PBE gives the HfZrN<sub>2</sub>(11-20) surface (P-6m2) (4.7 Å film) (remark: doubtful: it includes the strain energy of another functional's geometry) an E<sub>surf</sub> of 2.6 J m⁻².

LDA gives the BaFe<sub>2</sub>S<sub>3</sub>(110) surface (Cmcm) (19.8 Å film) (remark: doubtful: it includes the strain energy of another functional's geometry) an E<sub>surf</sub> of 0.6 J m⁻².